Computed values

formula  space group  case  method  result
LaNiBi2  P4/nmm  on the lattice of LaNiSb2  r²SCAN  mean distance to the closest neighbouring atom 2.890 angstrom; average distance from the Bi site to its first coordination shell 3.062 angstrom
Al2InO6Sc  P-3m1  -  LAK  enthalpy of formation -3.13 eV per atom